Simulation summary

With a fit to the RPA's screening (on r2SCAN's bands), we obtain for cubic Ag₂BeCl₄ in Fd-3m a screening wave vector of 1.34 Å⁻¹.
Calculations on orthorhombic Ba₂InSbTe₅ in Cmc2₁ with a fit to the RPA's screening (on r2SCAN's bands) yield a screening wave vector of 1.15 Å⁻¹.